Simulation summary

Within PBEsol on HSE06 geometries, Ta in an interstitial position (Taᵢ) in beta-N₄Si₃ (charge +2, spin 3/2, about S6 symmetry, nucleus: N with 3 Si at 1.70 to 1.74 Å, 4.47 Å from the atom with the most spin, mean of 6 alike) is found to have a ¹⁴N Fermi contact hyperfine constant of 0.64 MHz, a ¹⁴N anisotropic hyperfine constant b (A∥ = a + 2b) of 0.12 MHz, a CQ(¹⁴N) of -2.23 MHz and a Voronoi spin population of the atom of 0.004 electrons.